Computed values

silicon dangling bond with two Si neighbors and one O neighbor, near the interface between Si(001) and Al2O3, 0.6 Å into the Si from interface 1, the upper (001) face of Si against Al2O3, total charge 0, reaction: Si• + H2O → Si-OH + H by HISS (remark: one path at one site in one model; the released atom ends up bonded, not free; an end point may not be fully relaxed; not checked against measurements) => energy of the final state relative to the neutral dangling bond alone and H2O in the gas -0.56 eV